Simulation summary

- HCOOH* dissociation to COOH* and H* on the Ir(111) surface with 1.2 preadsorbed EtCp ligands per nm², 1.61 nm² cell: optB88-vdW//rev-vdW-DF2 (remark: the same calculation in rev-vdW-DF2 missed its lab check on clean surfaces' barriers; any barrier to entering the layer is left out) apparent activation energy relative to the gas-phase reactant -0.05 eV
- Hf0.5Zr0.5O2 (polar orthorhombic, No. 29) doped with Mg and Ta on 6.25% and 12.5% of the cation sites respectively, stress-free, one quasi-random Hf13Zr13Ta4Mg2O64 cell, uniform polarization reversal with oxygen crossing the cation planes, through Pbcm: r2SCAN+rVV10 (remark: not checked against measurements) polarisation switching barrier 153.0 meV per formula unit, end-point energy difference of the switching path (final minus initial) at fixed dopant arrangement 4.2 meV per formula unit, switched charge density along c divided by two (Ps) 69.5 μC/cm²
- divanadium nitride in P-31m, vacancy-mediated Re diffusion, on V's site, paired with a vacancy of V: DFT-r2SCAN Bader atomic charge of rhenium in the transition-state configuration 0.09 e, μ(Re) at the transition state 0 μ_B, relaxation volume at the saddle point 1.4 Å³, shortest Re–N separation in the transition-state geometry 1.98 angstrom, shortest Re–V separation in the transition-state geometry 2.32 angstrom
- Pt(CH3)* → Pt(CH2)* + H* on Pt(111): RPBE//rev-vdW-DF2 (remark: the barrier may be too low, as DFT didn't follow the whole path) activation energy from the adsorbed reactant 1.02 eV
- Ge–H cleavage of Ge(GeH3)3-H by NH2O⁻ (germanium cluster model, aqueous), 3 further explicit waters, etchant at 1 mol/L, direct path with no adduct: LC-ωPBE-D3(BJ)/SMD//B3LYP-D4 (remark: this method missed its lab check; the change with temperature is unreliable; ωB97M-V's barriers for Ge and SiGe are far above those from measured etch rates) log10 k (Eyring, per bond, k in s⁻¹, 80 °C, 1 M etchant) -7.1
- ferroelectric o-phase (Pca21) Hf0.5Zr0.5O2 (001) layer between two grounded W (110) contacts, 8 cation planes thick, ordered alloy, bcc W strained to fit the film, abrupt single-domain model, polarization counted from cubic fluorite, with Ti in place of all the outermost cations at its top interface, polarized away from the top interface: LDA on r2SCAN+rVV10 geometries (remark: not checked against measurements) internal electric field along the film normal (positive along the polarization) 1.1 MV/cm
- amorphous SiO2 surface with 4.1 OH groups per nm², band of the bend of OH bonded to Si (mixed with the motion of the slab's own bonds; the lower in wavenumber of 2 such; one mode per cell) at the reacting site before the step O-H* + SiH2I2 → O-SiH2I* + HI, 1.5 nm² cell: DFT-PBEsol (remark: not checked against measurements; one small patch, and a learned potential made the glass; less sure, as it couples to atoms that were held; rough, from few k-points) in-plane infrared intensity Ix + Iy per cell 380 km/mol
- alpha-aluminum oxide in R-3c, defect pair of a vacancy on the Al sublattice and C incorporated on the Al sublattice, in its lowest form at each charge: DFT-HSE06 (remark: not checked against measurements) (−1/−2) double acceptor level above the valence band 1.68 eV, pressure coefficient of the (-1/-2) transition level relative to the valence band maximum 4 meV/GPa, pressure coefficient of the (-1/-2) transition level relative to the conduction band, as depth below the CBM 47 meV/GPa
- H_i in a-In-Ga-O (In:Ga = 1:1), mean over samples, Fermi level at the conduction band minimum, against ½H2: HSE06 (relaxed in HSE06) (remark: a learned potential made the glass; the activation energy is too high, to judge by measurements) formation energy of the most stable site plus percolation barrier for migration, charge +1 0.34 eV
- bare CoSi2(111), ending in a Si-Co-Si trilayer, ordered monolayer of the carboxylic acid C11H5F17O2 (R-COOH → RCOO* + ½ H2, R = 1H,1H,2H,2H-perfluorodecyl), 3.28 molecules per nm², 2 per cell: optB88-vdW on rev-vdW-DF2 geometries (remark: not checked against measurements) ΔE_rxn per molecule (vs uncoated surface + gas, negative if favourable) -2.16 eV
- zinc-blende ZnS in F-43m, interstitial H, charge +1, C3v symmetry: PBEsol at r2SCAN's lattice length of the H–S bond at the defect center in a supercell of 64 lattice sites with single-k-point sampling 1.362 angstrom
- the reaction SiH(CH3)3* → SiH(CH3)2* + CH3* on Mo(110) precovered with 10.7 O per nm², 1.12 nm² cell: harmonic transition-state theory on rev-vdW-DF2 (remark: this method missed its lab check on clean surfaces' barriers; the layer has a lower arrangement that the search missed; a lower path, on which other bonds change too, may exist; may be too fast, as any rise to the separated fragments isn't counted; further bonds break past the saddle) log10 kf(200 °C) in s⁻¹ -6.9, log10 kf(300 °C) in s⁻¹ -3.6, log10 kf(400 °C) in s⁻¹ -1.4, log10(reaction probability per collision from the gas) at 300 °C, site blocking by the layer ignored -10.1
- tetragonal SrTiO3 in I4/mcm, Ir on Ti's site, charge +2, spin 3/2, about C1 symmetry, nucleus: O with 1 Ir at 1.89 Å, 1 Ti at 2.12 Å and 2 Sr at 2.67 to 2.77 Å, 1.89 Å from the atom with the most spin, mean of 2 alike: r2SCAN on HSE06 geometries (remark: some of the distortion may be the host's own) ¹⁷O nuclear quadrupole coupling e²Qq/h -4.94 MHz, net unpaired spin inside the atomic Voronoi polyhedron 0.229 electrons
- InGaAs2, recoiling In atom, CuAu-ordered zinc blende structure, bonded to 4 As, 144-atom cell at 0 K, kicked about 3° off [001], 50° from pointing at a bonded neighbour, on a line that passes 2.0 Å from the As atom 1.7 Å ahead: r2SCAN molecular dynamics (remark: not checked against measurements; from the kinematics of one head-on collision with a free atom) E_min of Xe ions to transfer Ed (any surviving defect) 18.1 eV, knock-on threshold Eth (incident electron energy, any stable defect) 595 keV
- aluminum nitride, defect pair of O incorporated on the N sublattice and Li incorporated on the Al sublattice, charge 0, spin 1/2, about Cs symmetry, nucleus: N with 4 Al at 1.88 to 1.89 Å, 2.9 Å from the atom with the most spin: r2SCAN on HSE06 geometries (remark: in a test radical the isotropic part was over 25% off the all-electron value) isotropic hyperfine parameter A_iso of ¹⁴N 3.96 MHz, nitrogen-14 anisotropic hyperfine parameter (A∥ − a)/2 2.64 MHz
- 4H-SiC in P63mc, F on C's site next to Sc on Si's site, in its lowest form at each charge: DD-r2SCAN (remark: not checked against measurements) relaxation volume in charge state +2 with the Fermi level at the valence band maximum 10.8 Å³, relaxation volume in charge state +2 with the Fermi level at the conduction band minimum 11.8 Å³, change in formation energy per unit tensile biaxial strain in the (001) plane for charge state +2 with the Fermi level at the valence band maximum -393 meV/%, lowest slope of formation energy vs. tensile strain among defect orientations, uniaxial stress along [100], charge +2, Fermi level at the valence band maximum -165 meV/%, max. dE_f/dε over orientations (uniaxial stress ∥ [100], tensile ε > 0, q = +2, EF = E_VBM) -151 meV/%
- reaction SiH3N(CH3)2* → N(CH3)2* + SiH3* on Si-terminated PtSi(011) (axes b < a < c) precovered with 3.8 PF3 per nm², 1.58 nm² cell: harmonic transition-state theory on r2SCAN+rVV10//rev-vdW-DF2 (remark: the same calculation in rev-vdW-DF2 missed its lab check on clean surfaces' barriers; the layer rearranges into a lower form than its reference; the barrier may be far too high, as the path may not begin at the reactant's lowest pose; counts from the reactant's rearranged layer; the top may be too high, as its layer is in a higher form than the reactant's; may be too fast, as any rise to the separated fragments isn't counted) log10 kf(200 °C) in s⁻¹ 1.6, log10 kf(300 °C) in s⁻¹ 3.5, log10 kf(400 °C) in s⁻¹ 4.9
- gaseous P(O)H2, name: dihydridooxophosphorus: binary-encounter-Bethe (BEB) theory on G0W0 levels//ωB97X-D3(BJ) (remark: not checked against measurements) electron-impact TICS at 70 eV 5.65 Å², electron-impact TICS at 100 eV 5.54 Å², electron-impact TICS at 200 eV 4.44 Å², electron-impact TICS at 500 eV 2.63 Å², electron-impact TICS at 1000 eV 1.60 Å²
- amorphous Ga2O3 (a-Ga2O3), O atom (of a hydroxyl; neighbours Ga at 1.99 Å (which has 5 O), Ga at 2.04 Å (5 O), Ga at 2.04 Å (5 O); H at 1.011 Å; 1.01 Å from the defect) at interstitial H (charge -1; as a hydroxyl; nearest metals Ga at 2.4 Å, Ga at 2.5 Å, Ga at 2.6 Å, Ga at 2.6 Å and Ga at 2.9 Å): HSE06 ΔSCF on r2SCAN geometries (remark: a learned potential made the glass; metals trap two of the electrons; includes a lasting rearrangement of the glass; without the cell's charged background, about 0.2 eV higher per unit of positive charge) XPS chemical shift ΔEb of the O 1s level relative to its mean in the defect-free film 0.14 eV
- h-BN in P63/mmc, Si on B's site next to a vacancy of B, at the measured lattice, charge -1, spin 1/2, about C1 symmetry, nucleus: N with 2 B at 1.40 Å, with the most spin: r2SCAN on HSE06 geometries quadrupolar coupling constant CQ for nitrogen-14 1.99 MHz, net unpaired spin inside the atomic Voronoi polyhedron 0.591 electrons
- Si at the Σ3 (112)[1-10] symmetric tilt grain boundary (coherent twin) in bcc W, substituting for W, 2.71 solute atoms per nm²: DFT-r2SCAN minimum Si-W distance 2.64 angstrom, Bader charge on the silicon solute -0.42 e, additional expansion perpendicular to the boundary plane vs. the clean boundary -0.08 angstrom
- the reaction RhH(PF3)4* → Rh(PF3)4* + H* on Rh(111) precovered with 5.7 NH per nm², 1.57 nm² cell: harmonic transition-state theory on optB88-vdW//rev-vdW-DF2 (remark: the same calculation in rev-vdW-DF2 missed its lab check on clean surfaces' barriers; any barrier to entering the layer is left out; may be too fast, as any rise to the separated fragments isn't counted) log10(reaction probability per collision from the gas) at 300 °C, site blocking by the layer ignored 0.0
- W2N in I41/amd, free-standing 0.57 nm diameter [100] nanowire, 9 atoms per repeat, as W6N3: RPBE on rescaled r2SCAN geometries (remark: not checked against measurements; partly reconstructed from the ideal cut) formation energy per atom relative to the parent bulk crystal at 0 K 1.096 eV atom⁻¹, excess energy per unit nominal surface area at 0 K 2.03 J m⁻²
- initially clean GaAs(110) with 3.0 Cl atoms added per nm², recoil ejection of As from the surface, kick along the outward normal to the As atom, which has 2 As-Ga and 1 As-As bonds to the surface and lies 0.50 Å below the highest atom, 1.35 nm² cell at 0 K, one trajectory after a recoil of 6.337 eV: r2SCAN molecular dynamics ΔE_pot(t = 14.42 fs) 1.00 eV, ΔE_pot(t = 27.38 fs) 2.50 eV, ΔE_pot(t = 47.23 fs) 4.09 eV, ΔE_pot(t = 73.39 fs) 4.79 eV, ΔE_pot(t = 104.65 fs) 4.73 eV, ΔE_pot(t = 140.37 fs) 4.45 eV
- aqueous complexation reaction [Ce(H2O)8]³⁺ + C6H12NO4⁻ = [Ce(C6H12NO4)(H2O)4]²⁺ + 4 H2O, ligand, in any protonation state: bicinate: PBE0-D3(BJ)/SMD//B3LYP-D4 with no outer waters (remark: the same calculation in ωB97M-V/SMD missed its lab check; the method's mean absolute error on like measurements is 10.0 log units) log10 of the association constant at 25 °C 13.6
- Si dangling-bond defect of the Si_2O≡Si type near the interface of HfO2 on Si(001), 0.4 Å into the Si from interface 1, the upper (001) face of Si against HfO2, total charge 0, reaction: Si-H + H2O → Si-OH + H2: r2SCAN + transition-state theory with a kT/h prefactor (remark: one path at one site in one model; more than one step, with one saddle converged; the reactants have a lower arrangement; the start differs between HSE06 and r2SCAN; not checked against measurements) log10 of the ZPE-corrected forward rate constant in s⁻¹ at 125 °C 2.3, log10 of the ZPE-corrected forward rate constant in s⁻¹ at 400 °C 6.9
- one Sr atom on free-standing monolayer 1H-MoS2 with two neighbouring empty S columns: rev-vdW-DF2 on r2SCAN+rVV10 geometries (remark: not checked against measurements; assumes that the spin changes freely; a lower state that displaces an atom of the sheet isn't counted) penetration barrier through the sheet from the most stable site 4.74 eV
- the reaction (Cp)* → cyclo[CCHCHCHCH]* + H* on Ni-terminated δ-Ni2Si(100) (axes b < a < c) precovered with 15.3 Si per nm², 1.05 nm² cell: harmonic transition-state theory on optB88-vdW//rev-vdW-DF2 (remark: the same calculation in rev-vdW-DF2 missed its lab check on clean surfaces' barriers; the barrier may be too high, as the path starts above the reactants' lowest state) lg(k_rev/s⁻¹) at 300 °C, site-normalised, unit coverages 0.5
- gaseous GeH3(OH), name: hydroxygermane: binary-encounter-Bethe (BEB) theory on Hartree-Fock orbitals with an ωB97M-V threshold (remark: this method missed its lab check) maximum total electron ionization cross section σ_max 6.05 Å²
- non-crystalline WO3, reaction W-O + H2O → W-OH + H-O of one molecule with one W-O bond, at one 1.84 Å bond picked for a low product, with the attacked W bonded to 4 O, and the leaving O to 2 W at an angle of 122° to the bond: PBE0-D3(BJ) on r2SCAN+rVV10 geometries (remark: the same calculation in r2SCAN+rVV10 missed its lab check on reaction energies; a learned potential made the glass; its cells are open ones, with large voids; the search is unsure in glasses with a metal) reaction energy ΔE referenced to the isolated molecule and the bare glass, negative if favorable -1.30 eV
- Hf0.5Zr0.5O2 (polar orthorhombic, No. 29) doped with Al and Ta on 6.25% and 6.25% of the cation sites respectively, (001) film at 0% biaxial strain, one quasi-random Hf14Zr14Al2Ta2O64 cell, uniform polarization reversal with oxygen crossing the cation planes, through Pbcm: DFT-PBEsol (remark: not checked against measurements) polarisation switching barrier 149.7 meV per formula unit, end-point energy difference of the switching path (final minus initial) at fixed dopant arrangement 3.1 meV per formula unit, switched charge density along c divided by two (Ps) 73.6 μC/cm²
- ruthenium metal in P63/mmc, decohesion at a (0001) layer of vanadium atoms substituting for ruthenium, 3.95 V per nm² or 1 per 4 primitive cells of the plane, neutral cell, cut between atomic planes 2.13 Å apart: DFT-r2SCAN (remark: r2SCAN probably overstates the clean faces' magnetism) rigid decohesion energy at an opening of 2.2 Å 5.437 J m⁻², ideal work of separation (rigid, fully separated) 5.971 J m⁻²